[r²SCAN+rVV10] Ag2SrGeS4 (space group No. 31) (remark: doubtful: it relaxed to a cell whose proportions differ from the given one's by over 8%): hole effective mass mh* harmonically averaged over directions = 0.843 m_0
[DFT-PBEsol] Bi3SbSi6S18 (space group No. 143) (remark: doubtful): hole effective mass mh* harmonically averaged over directions = 0.906 m_0